First-principles data

When As on Te's site next to In on Cd's site in zinc-blende CdTe (F-43m) (charge 0, atom: Cd with 1 As at 2.62 Å and 3 Te at 2.87 to 2.88 Å, 2.6 Å from the defect) is calculated with HSE06 ΔSCF on r2SCAN geometries (remark: such values missed their lab check, which had only other elements), the Cd 3d XPS chemical shift relative to the defect-free host is -0.24 eV.